In2O3 in the amorphous state, O atom (bonded to 4 In at 2.05 to 2.57 Å), quenched, defect-free, sample ID 6 by LAK on r2SCAN geometries (remark: such values missed their lab check; a learned potential made the glass) → quadrupole coupling C_Q of ¹⁷O 2.83 MHz
amorphous Ga-Zn-O with Ga:Zn = 2:1, O atom (bonded to 1 Ga and 3 Zn; 3.09 Å from the defect) at an O vacancy with one H 2.2 Å away (charge -1; as H on metal; the missing O was bonded to 2 Ga and 1 Zn; the metals nearest to the vacant site are Ga at 1.2 Å, Zn at 1.9 Å, Ga at 2.4 Å, Ga at 2.7 Å and Zn at 3.1 Å) by HSE06 on r2SCAN geometries (remark: such values missed their lab check; a learned potential made the glass; metals trap two of the electrons) → quadrupole coupling C_Q of ¹⁷O -1.84 MHz
amorphous In-Ga-Zn oxide (In:Ga:Zn = 1:4:1), O atom (bonded to 1 In, 1 Ga and 1 Zn; 2.77 Å from the defect) at an O vacancy holding one H (charge -1; as H on metal; the missing O was bonded to 2 Ga and 1 Zn; nearest metals Zn at 1.6 Å, Ga at 1.7 Å, Ga at 1.9 Å, Ga at 3.2 Å and Ga at 3.2 Å) by HSE06 on r2SCAN geometries (remark: such values missed their lab check; a learned potential made the glass; metals trap two of the electrons, and in HSE06 such forms are almost never as stable as charge +1) → quadrupole coupling C_Q of ¹⁷O 5.95 MHz
amorphous Ga-Zn-O with Ga:Zn = 5:1, O atom (bonded to 3 Ga and 1 Zn; 3.03 Å from the defect) at interstitial H (charge -1; as a hydroxyl; nearest metals Ga at 2.4 Å, Ga at 2.6 Å, Zn at 2.7 Å, Ga at 3.0 Å and Ga at 3.2 Å) by HSE06 on r2SCAN geometries (remark: such values missed their lab check; a learned potential made the glass; metals trap two of the electrons; includes a lasting rearrangement of the glass) → quadrupole coupling C_Q of ¹⁷O -3.56 MHz
a-InGaZnO (In:Ga:Zn = 2:1:3), O atom (bonded to 2 In, 1 Ga and 1 Zn at 1.85 to 2.41 Å), quenched, defect-free, sample ID 4 by LAK on r2SCAN geometries (remark: such values missed their lab check; a learned potential made the glass) → quadrupole coupling C_Q of ¹⁷O 2.50 MHz
amorphous In-Ga-Zn oxide (In:Ga:Zn = 2:3:1), O atom (bonded to 1 In and 2 Ga; 2.80 Å from the defect) at an O vacancy holding one H (charge +1; as H on metal; the missing O was bonded to 2 Ga and 1 Zn; nearest metals Ga at 1.7 Å, Zn at 2.2 Å, Ga at 2.2 Å, Zn at 2.8 Å and Ga at 3.2 Å) by r²SCAN (remark: such values missed their lab check; a learned potential made the glass; includes a lasting rearrangement of the glass; the sign means little, as η is near 1) → quadrupole coupling C_Q of ¹⁷O -4.11 MHz, field-gradient asymmetry η 0.90
amorphous In-Ga-O with In:Ga = 1:5, O atom (bonded to 3 Ga; to 2 Ga without the defect; 3.96 Å from the defect) at interstitial H (charge +1; as a hydroxyl; nearest metals Ga at 2.4 Å, Ga at 2.5 Å, Ga at 2.9 Å, In at 3.0 Å and Ga at 3.1 Å) by r²SCAN (remark: such values missed their lab check; a learned potential made the glass; includes a lasting rearrangement of the glass) → quadrupole coupling C_Q of ¹⁷O 5.36 MHz, field-gradient asymmetry η 0.35
a-InGaZnO (In:Ga:Zn = 10:1:1), O atom (bonded to 4 In at 2.19 to 2.32 Å), quenched, defect-free, sample ID 5 by r2SCAN with semicore states (remark: such values missed their lab check; a learned potential made the glass) → quadrupole coupling C_Q of ¹⁷O 2.79 MHz